Computed values

With WC, we obtain for W2MoSi6 (space group Fmmm) a density of states within about 0.2 eV of the Fermi level of 0.076 states/eV per atom.
Calculations on the (001) surface plane of CoCu3 (space group Cmcm) (slab thickness = 7.0 Å) with DFT (PBEsol) yield a density of states within about 0.2 eV of the Fermi level of 0.864 states/eV per atom, a spin polarisation near the Fermi level of -68.17 % and a largest spin moment on one atom of 1.670 μB.
Calculations on the (100) surface plane of CsMoFeP2 (space group I-4m2) (slab thickness = 7.9 Å) with DFT (PBE) yield a density of states within about 0.2 eV of the Fermi level of 0.602 states/eV per atom, a spin polarisation near the Fermi level of -25.14 % and a largest spin moment on one atom of 2.140 μB.
Calculations on the (10-10) surface plane of Cu2Al3 (space group P-3m1) (slab thickness = 14.4 Å) with PBE+D3(BJ) (remark: doubtful: the k-mesh, or the interpolation on it, may be too coarse) yield a density of states within about 0.2 eV of the Fermi level of 0.331 states/eV per atom.
With DFT (PBE), we obtain for D022 TiAl3 (space group I4/mmm) a density of states within about 0.2 eV of the Fermi level of 0.436 states/eV per atom and a mean Fermi velocity of 4.610 10⁵ m/s.
Calculations on the (101) surface plane of RuNiSi4 (space group P4/mmm) (slab thickness = 12.8 Å) with DFT (PBE) yield a density of states within about 0.2 eV of the Fermi level of 0.320 states/eV per atom.
Calculations on an ultrathin sheet of In2SbBi (space group P4mm) (2 ML) with rVV10 (remark: doubtful) yield a density of states within about 0.2 eV of the Fermi level of 0.294 states/eV per atom.
Calculations on the (110) surface plane of WP (space group I41md) (slab thickness = 4.5 Å) with DFT (PBEsol) yield a density of states within about 0.2 eV of the Fermi level of 0.618 states/eV per atom.
With DFT (PBEsol), we obtain for CeS (space group Fm-3m) (remark: doubtful) a density of states within about 0.2 eV of the Fermi level of 2.114 states/eV per atom.
Calculations on the (11-20) surface plane of Ta2CS (space group R-3m) (slab thickness = 8.1 Å) with DFT (PBE) yield a density of states within about 0.2 eV of the Fermi level of 0.474 states/eV per atom.
With DFT (r2SCAN), we obtain for the (110) surface plane of PtPdNi2 (space group Pmmm) (slab thickness = 6.5 Å) a density of states within about 0.2 eV of the Fermi level of 0.737 states/eV per atom, a spin polarisation near the Fermi level of -69.99 % and a largest spin moment on one atom of 1.209 μB.
Calculations on NbSe2 (space group P63/mmc) with SCAN yield a density of states within about 0.2 eV of the Fermi level of 0.878 states/eV per atom.
Calculations on the (110) surface plane of SrPdCdGa2 (space group P4/nmm) (slab thickness = 8.8 Å) with DFT (PBEsol) (remark: doubtful) yield a density of states within about 0.2 eV of the Fermi level of 0.446 states/eV per atom.
With r²SCAN+rVV10, we obtain for the (11-20) surface plane of NiCu2Al4 (space group R3m) (slab thickness = 4.1 Å) (remark: doubtful) a density of states within about 0.2 eV of the Fermi level of 0.684 states/eV per atom.
Calculations on the (100) surface plane of WRuO4 (space group Cmmm) (slab thickness = 10.1 Å) with DFT (PBEsol) yield a density of states within about 0.2 eV of the Fermi level of 0.592 states/eV per atom.
With DFT (PBE), we obtain for a (0001) film of Sc2O3 (about 7 Å thick, with S for the outermost O) a density of states within about 0.2 eV of the Fermi level of 0.220 states/eV per atom.